the reaction MoO2Cl2* → MoO2Cl* + Cl* on Mo(110) / harmonic transition-state theory on optB88-vdW//rev-vdW-DF2 (remark: the same calculation in rev-vdW-DF2 missed its lab check on barriers; it probably has a faster way to split) / base-10 logarithm of the forward reaction rate constant in s⁻¹ at 200 °C: 7.7 / base-10 logarithm of the forward reaction rate constant in s⁻¹ at 300 °C: 8.5 / base-10 logarithm of the forward reaction rate constant in s⁻¹ at 400 °C: 9.1 / 300 °C reverse rate constant per site at unit coverages, log10(k/s⁻¹): 5.0 / log10 γ at 300 °C, γ = reaction probability per gas-surface collision: 0.0
the (0001) surface of wurtzite (P63mc) AlN, with water at a chemical potential of -1.0 eV from a free molecule's energy at 0 K, lowest termination found, mean of both sides, with OH⁻ added on the polarization's positive face and H⁺ added on its negative one / r2SCAN+rVV10 (remark: not checked against measurements) / water coverage: 4.5 H2O per nm²
electron-attachment-induced H2O loss from gas-phase YCl3(OH2) giving YCl3⁻ / ωB97M-V//ωB97X-D3(BJ) (remark: not checked against measurements) / thermodynamic threshold (T = 0 K): -0.27 eV
cubic tantalum nitride (TaN) in Fm-3m, Cl randomly substituted for N, 5.8 per 100 lattice sites, or 12% of the N sites / r2SCAN on PBEsol geometries (remark: the perfect host distorts too; the lattice partly rebuilt itself on relaxing; a cell changed shape, which a film might not allow) / density of states at the Fermi level: 0.28 states/(eV atom)
polar orthorhombic (Pca21) Hf0.5Zr0.5O2, stress-free, one quasi-random Hf16Zr16O64 cell / GGA-PBEsol / tr(ε^S)/3 (static, relative): 24.2 / long-axis (a) static dielectric constant, strain-clamped: 21.3 / static dielectric constant along b at fixed strain: 26.8 / ε_c at fixed strain (static, polar axis): 24.6
bare W(110), reaction Zr(NMe2)4 → C8H23N4Zr* + H* (by C-H scission; Zr(NMe2)4 = tetrakis(dimethylamido)zirconium) at a full inhibitor layer of (dimethylamino)trimethylsilane (bound by SiMe3(NMe2) → SiC5H14N* + ½ H2; 2.0 per nm²), less one molecule per cell,, 1.48 nm² cell, gas at 10 Pa / transition-state theory on optB88-vdW//r2SCAN+rVV10 (remark: not checked against measurements; other bonds change too; with estimated vibrations) / Arrhenius activation energy of the reaction from the adsorbed state at 250 °C: 0.58 eV / log k (base 10, k in s⁻¹) for the surface reaction from the adsorbed state at 250 °C: 7.5 / base-10 logarithm of the reverse rate coefficient in s⁻¹ at 250 °C: 1.9 / lg of the reactive collision probability at the surface at 250 °C: 0.0
amorphous Ga-Zn oxide (Ga:Zn = 1:1), O vacancy holding one H (charge 0; as H on metal; the missing O was bonded to 1 Ga and 3 Zn; nearest metals Zn at 1.7 Å, Zn at 2.0 Å, Ga at 2.2 Å, Zn at 2.3 Å and Ga at 3.3 Å) / LAK on r2SCAN geometries (remark: not checked against measurements; a learned potential made the glass; this form is never the stable one in HSE06) / In, Ga and H hyperfine-induced ESR width (SD of the full spectrum about its centre): 86.4 mT / root-mean-square width of the entire electron spin resonance spectrum arising from indium, gallium and hydrogen hyperfine interactions (neglecting the nucleus that broadens it most): 0.8 mT / effective fraction of the ~160-atom cell over which the spin is delocalised (participation ratio): 0.038
Sn-alloyed polar Pca2₁ HfO2 with Sn on 6.25% of cation sites, (111) film at 0% biaxial strain, one quasi-random Hf30Sn2O64 cell / r²SCAN (remark: not checked against measurements) / tr(ε^S)/3 (static, relative): 21.7 / ε_⊥ (static, normal to the film plane, fixed strain): 21.3 / orientationally averaged ε_∞: 4.70 / long-axis (a) static dielectric constant, strain-clamped: 18.9 / static dielectric constant along b at fixed strain: 23.4 / ε_c at fixed strain (static, polar axis): 22.8
YAG (YAG), Cu_i / DD-RSH-CAM (remark: a lower state may be missing; this method missed its lab check on levels) / ZPL (h⁺ capture at q = +1): 4.30 eV / lattice relaxation energy for hole capture by the +1 charge state: 1.92 eV / average vibrational quantum for hole capture by a center of charge +1: 56 meV / crossing-point barrier for nonradiative multiphonon hole capture by the center in charge state +1: 0.73 eV / emission peak energy for radiative hole capture in charge state +1: 2.37 eV / spectral width of the emission at T = 300 K (h⁺ capture, initial q = +1): 0.86 eV
B-tantala in C2/c, H_i / DD-RSH-CAM / nearest-neighbour H–O distance, charge state +1: 0.96 angstrom / nearest-neighbour H–O distance, charge state 0: 0.96 angstrom / nearest-neighbour H–Ta distance, charge state -1: 1.84 angstrom
a free-standing (001) film of 4 cation layers cut from tetragonal (P42/nmc) HfO2, indexed on a 3.6 × 3.6 × 5.2 Å cell, in-plane lattice relaxed, with areas as cut, bare / r2SCAN+rVV10 (remark: not checked against measurements) / total energy of the corresponding bulk phase relative to the bulk m-phase (P21/c): 127.8 meV per cation
pair of neutral Y and Sb atoms in vacuum, lowest electronic state found, head-on collision, by centre-of-mass energy / scalar-relativistic CCSD(T) (remark: not checked against measurements; less sure, as one determinant describes the pair poorly) / r_min at 30 eV: 1.551 angstrom
reaction O2* → 2 O* on Sc/Si-terminated ScSi(010) (axes c < a < b) / harmonic transition-state theory on optB88-vdW//rev-vdW-DF2 (remark: the same calculation in rev-vdW-DF2 missed its lab check on barriers; the program warned about an electronic state; it probably has a faster way to split) / base-10 logarithm of the forward reaction rate constant in s⁻¹ at 200 °C: 10.3 / base-10 logarithm of the forward reaction rate constant in s⁻¹ at 300 °C: 10.8 / base-10 logarithm of the forward reaction rate constant in s⁻¹ at 400 °C: 11.1 / 300 °C reverse rate constant per site at unit coverages, log10(k/s⁻¹): -24.8 / log10 γ at 300 °C, γ = reaction probability per gas-surface collision: 0.0
gaseous As(NMe2), name: (dimethylamido)arsenic / B2GP-PLYP-D3(BJ)//ωB97X-D3(BJ) (remark: the singlet is spin-contaminated, so the true gap may differ much; a ground state's spin is unsure) / S–T gap E_singlet − E_triplet (without ZPVE): 0.05 eV
gas-phase reaction Nb(NtBu)(OMe)3 → Nb(NtBu)(OMe)2 + OMe / a collision-limit estimate on r2SCAN-D4//PBE0-D3(BJ) (remark: not checked against measurements) / maximum possible log10 k∞ at 200 °C, k∞ in s⁻¹: -26.9 / maximum possible log10 k∞ at 300 °C, k∞ in s⁻¹: -18.7 / maximum possible log10 k∞ at 400 °C, k∞ in s⁻¹: -12.9
formation of Ti(N(CH3)2)2Cl* and AlH(CH3)2Cl* from Ti(N(CH3)2)2Cl2* and AlH(CH3)2* on the Al termination of γ-TiAl(110) / harmonic transition-state theory on RPBE//rev-vdW-DF2 (remark: a bond is so stretched that an adsorbate may be little more than its pieces; the saddle is only one stage's, and another may be higher; DFT didn't follow the whole path) / 300 °C reverse rate constant per site at unit coverages, log10(k/s⁻¹): 5.2